According to PET-OMat-S (machine-learned potential), Fe2Hf4PdPtSb4 (space group I-4) has a formation enthalpy of -0.67 eV atom⁻¹. At the hybrid DFT (HSE06) level, TaNbWMo (space group P4mm) (remark: doubtful: it includes the strain energy of another functional's geometry) shows a formation enthalpy of -0.12 eV atom⁻¹. At the WC level, YPtAg2 intermetallic (space group I4/mmm) (remark: doubtful: it includes the strain energy of another functional's geometry) shows a formation enthalpy of -0.59 eV atom⁻¹. At the BEEF-vdW level, Ti2PtAl3 intermetallic (space group P63/mmc) (remark: doubtful) shows a formation enthalpy of -0.65 eV atom⁻¹. At the rMS-RPBEl level, the zirconium telluride ZrTe3 (space group P21/m) (remark: doubtful: it includes the strain energy of another functional's geometry) shows a formation enthalpy of -0.75 eV atom⁻¹. According to AM05, LaScAl2 (space group P4/mmm) has a formation enthalpy of -0.39 eV atom⁻¹. At the PET-OMat-S (machine-learned potential) level, the calcium copper chloride CaCuCl4 (space group I4/mcm) shows a formation enthalpy of -1.58 eV atom⁻¹. According to DFT (r2SCAN), Rh3In intermetallic (space group Pmmn) has a formation enthalpy of -0.18 eV atom⁻¹. According to SCAN+rVV10, AsNi2Se2 (space group P63/mmc) (remark: doubtful: it includes the strain energy of another functional's geometry) has a formation enthalpy of -0.35 eV atom⁻¹. At the DFT (PBEsol) level, the scandium tantalum oxide ScTaO4 (space group I41/a) shows a formation enthalpy of -3.23 eV atom⁻¹. At the DFT (r2SCAN) level, YPdNiIn intermetallic (space group F-43m) shows a formation enthalpy of -0.60 eV atom⁻¹. According to DFT (r2SCAN), Zn2In3 intermetallic (space group P4/mbm) has a formation enthalpy of 0.08 eV atom⁻¹.